DFT results

| crystal | symmetry | method | elastic tensor component C44 [GPa] | VRH Poisson's ratio | longitudinal wave velocity of the polycrystalline aggregate [km s⁻¹] | polycrystalline transverse sound velocity [km s⁻¹] | Debye characteristic temperature from elastic data [K] |
|---|---|---|---|---|---|---|---|
| Al3 Cu3 Se8 Si1 | P4̄, No. 81 | PET-OMAD-S (machine-learned potential) | 38.36 | 0.301 | 4.446 | 2.373 | 282.4 |